First-principles data

With RPBE//rev-vdW-DF2, we obtain for Si₂H₆ adsorbed on a Ni/Si-terminated NiSi(111) slab already carrying 1.9 dmap per nm² (1.54 nm² cell, dmap: 1-dimethylamino-2-propoxide) (remark: the same calculation in rev-vdW-DF2 missed its lab check on clean surfaces; an adsorbed state may be short-lived; the layer has a lower arrangement that the search missed) an adsorption energy E_ads (negative = bound) of 0.47 eV.
With rev-vdW-DF2, we obtain for N2 adsorbed on Mo(110) precovered with 2.3 acac per nm² (1.75 nm² cell, acac: acetylacetonate) (remark: this method missed its lab check on clean surfaces; the layer rearranges into a higher form than its reference, and a lower one may exist; the layer has a lower arrangement that the search missed) an adsorption energy E_ads (negative = bound) of -1.25 eV.
With RPBE-D3//r²SCAN+rVV10, we obtain for Cl₂ adsorbate on a hydroxylated monoclinic HfO₂(001) surface with a bridging OH coverage of 7.6 per nm² (associative (non-dissociative) adsorption at 0.95 nm⁻²) (remark: not checked against measurements) an adsorption energy (negative if bound) of -0.40 eV.
Calculations on Rh(acac)(cod) adsorbed on Rh(211) precovered with 4.5 Si per nm² (1.78 nm² cell, acac: acetylacetonate, cod: 1,5-cyclooctadiene) with optB88-vdW//rev-vdW-DF2 (remark: the same calculation in rev-vdW-DF2 missed its lab check on clean surfaces) yield an adsorption energy E_ads (negative = bound) of -3.19 eV.
With optB88-vdW//rev-vdW-DF2, we obtain for AlH2I adsorbed on Al-terminated NiAl(100) (remark: the same calculation in rev-vdW-DF2 missed its lab check) an adsorption energy E_ads (negative = bound) of -2.81 eV and an E_form (ref. Al(s), HI(g), H₂(g)) of -3.06 eV.
With RPBE//rev-vdW-DF2, we obtain for atomic Cl adsorbed on Si-terminated TaSi₂(101̄2) precovered with 7.9 Cl per nm² (A = 1.53 nm²) (remark: the same calculation in rev-vdW-DF2 missed its lab check on clean surfaces; the surface itself rearranges; the layer rearranges into a lower form than its reference; the layer has a lower arrangement that the search missed; may include a further rebuilding of the surface) an adsorption energy E_ads (negative = bound) of -2.04 eV and a change in adsorption energy relative to the clean surface (positive = weaker binding) of 1.07 eV.
Calculations on BCl₃ adsorbate on hydroxylated monoclinic ZrO₂(1̄11) with surface densities of 2.3 nm⁻² terminal OH, 2.3 nm⁻² bridging OH and 2.3 nm⁻² H₂O (associative (non-dissociative) adsorption at 0.75 nm⁻²) with RPBE-D3//r²SCAN+rVV10 (remark: not checked against measurements; a bond of the surface opens) yield an adsorption energy (negative if bound) of -1.71 eV.
With r²SCAN+rVV10, we obtain for Ru(EtCp)2 adsorbed on bare Pd(111) (coverage 0.95 per nm², intact) (remark: this method missed its lab check; partly dissociated, with a bond stretched by over 18%) an adsorption energy (negative if bound) of -1.98 eV.
Calculations on MeOH adsorbed on fluorinated bixbyite Y2O3(111), with 9.3 F per nm² (associative (non-dissociative) adsorption at 0.52 nm⁻²) with RPBE-D3//r²SCAN+rVV10 (remark: not checked against measurements; one of several forms of this termination) yield an adsorption energy (negative if bound) of -0.71 eV.
Calculations on C₂H₆ on 1 ML Cl-capped Si(111) (one Cl atop each top Si) (associative (non-dissociative) adsorption at 0.87 nm⁻²) with RPBE-D3//r²SCAN+rVV10 (remark: not checked against measurements) yield an adsorption energy (negative if bound) of -0.17 eV.
Calculations on the HCl adsorbate on the CoAl(110) slab with mixed Al–Co termination and a pre-existing H adlayer of 6.6 atoms/nm² (A = 0.91 nm²) with rev-vdW-DF2 (remark: this method missed its lab check on clean surfaces) yield an adsorption energy E_ads (negative = bound) of -0.27 eV and a change in adsorption energy relative to the clean surface (positive = weaker binding) of -0.01 eV.
With r²SCAN+rVV10, we obtain for O₃ on bare tetragonal rutile GeO₂(110) (associative (non-dissociative) adsorption at 0.93 nm⁻²) (remark: depends on the slab's thickness) an adsorption energy (negative if bound) of -0.86 eV.